DFT results

bare Ru(0001) surface, reaction AlMe3 → C3H8Al* + H* (by C-H scission; AlMe3 = trimethylaluminium) at a full inhibitor layer of acetic acid (bound by AcOH → C2H3O2* + ½ H2; 7.6 per nm²), supercell area of 1.57 nm²; optB88-vdW//r²SCAN+rVV10 (remark: not checked against measurements; from a constrained structure, not a true saddle; the inhibitors move aside, over an unknown barrier); transition-state energy referenced to the reactants at infinite separation 2.55 eV; ΔE‡ (from the adsorbed state) 3.32 eV; shift of the transition-state energy by the inhibitor, inhibited less uninhibited surface, each at its best site 3.65 eV
methyl-terminated OSG (SiCOH) with Me/Si ≈ 0.67 (Si27C18O45H54 cell), reaction Si-O + H2S → Si-SH + H-O of one molecule with one Si-O bond, attack at the Si of one SiO3C1 unit, 1.63 Å bond picked for low saddle-point energy, leaving O shared by 2 Si with a bridging angle of 140°; r²SCAN+rVV10 (remark: barely checked against measurements; the glass is a bond-switching model; probably about 0.2 eV too low, to judge by coupled cluster on molecules); transition state energy ETS (referenced to the free gas and pristine glass) 1.38 eV; Ea (from the molecule's lowest state next to the bond) 1.79 eV
amorphous Si3N4 with 4.3 NH2 and 4.3 NH per nm², reaction N-H* + Ru(EtCp)2 → N-Ru(EtCp)* + EtCpH (Ru(EtCp)2 = bis(ethylcyclopentadienyl)ruthenium) at a full inhibitor layer of dichlorodimethylsilane (bound by SiMe2Cl2 + H* → SiC2H6Cl* + HCl; 2.6 per nm²), 1.16 nm² cell; ωB97M-V//r²SCAN+rVV10 (remark: not checked against measurements; a higher saddle may lie on the way; an unconfirmed saddle; its edge-sharing tetrahedra may be unusually reactive; one patch of a glass that a learned potential made; the slab has a lower form); transition-state energy referenced to the reactants at infinite separation 3.62 eV; ΔE‡ (from the adsorbed state) 4.57 eV; shift of the transition-state energy by the inhibitor, inhibited less uninhibited surface, each at its best site 1.63 eV
amorphous HfO2 with 6.7 OH per nm², reaction O-H* + Ru(tmm)(CO)3 → O-Ru(CO)3(tmm·H)* (Ru(tmm)(CO)3 = tricarbonyl(trimethylenemethane)ruthenium) at a full inhibitor layer of acetylacetone (enol) (bound by Hacac + OH* → C5H7O2* + H2O; 3.3 per nm²), 1.19 nm² cell; optB88-vdW//r²SCAN+rVV10 (remark: not checked against measurements; a higher saddle may lie on the way; a surface atom is drawn up, over an unknown barrier; an unconfirmed saddle; one patch of a glass that a learned potential made); transition-state energy referenced to the reactants at infinite separation 2.05 eV; ΔE‡ (from the adsorbed state) 2.77 eV; shift of the transition-state energy by the inhibitor, inhibited less uninhibited surface, each at its best site 1.79 eV
bare TiN(100) surface, reaction Ru(dmbd)(CO)3 → Ru(CO)3* + dmbd* (Ru(dmbd)(CO)3 = tricarbonyl(2,3-dimethylbutadiene)ruthenium) at a full inhibitor layer of aniline (bound by aniline → C6H6N* + ½ H2; 4.5 per nm²), supercell area of 1.78 nm²; rev-vdW-DF2//r²SCAN+rVV10 (remark: not checked against measurements; from a constrained structure, not a true saddle; the inhibitors move aside, over an unknown barrier); transition-state energy referenced to the reactants at infinite separation 5.85 eV; shift of the transition-state energy by the inhibitor, inhibited less uninhibited surface, each at its best site 6.35 eV
amorphous Al2O3 with 7.2 OH per nm², reaction O-H* + MoO2Cl2 → O-MoO2Cl* + HCl at a full inhibitor layer of iodoethane (bound by EtI + H* → C2H5* + HI; 4.5 per nm²), 1.11 nm² cell; rev-vdW-DF2//r²SCAN+rVV10 (remark: not checked against measurements; a higher saddle may lie on the way; an unconfirmed saddle; one patch of a glass that a learned potential made; the slab has a lower form); transition-state energy referenced to the reactants at infinite separation -0.28 eV; ΔE‡ (from the adsorbed state) 0.50 eV
amorphous SiO2 with 4.1 OH/nm², reaction [C7H17NO2Si]H* + MoCl5 → [C7H17NO2Si]MoCl4* + HCl at a full inhibitor layer of (3-aminopropyl)triethoxysilane (bound by APTES + H* → SiC7H18NO2* + C2H6O; 1.4 per nm²), less one molecule per cell,, supercell area of 1.45 nm²; optB88-vdW//r²SCAN+rVV10 (remark: not checked against measurements; an unconfirmed saddle; one patch of a glass that a learned potential made; the slab has a lower form); transition-state energy referenced to the reactants at infinite separation -0.03 eV; ΔE‡ (from the adsorbed state) 1.49 eV
bare Mo(110) surface, reaction Mo(PhEt)2 → C16H19Mo* + H* (by C-H scission; Mo(PhEt)2 = bis(ethylbenzene)molybdenum) at a full inhibitor layer of acetic acid (bound by AcOH → C2H3O* + O* + ½ H2; 3.9 per nm²), less one molecule per cell,, supercell area of 1.54 nm²; rev-vdW-DF2//r²SCAN+rVV10 (remark: not checked against measurements; an unconfirmed saddle; the inhibitors move aside, over an unknown barrier); transition-state energy referenced to the reactants at infinite separation -0.98 eV; shift of the transition-state energy by the inhibitor, inhibited less uninhibited surface, each at its best site 2.11 eV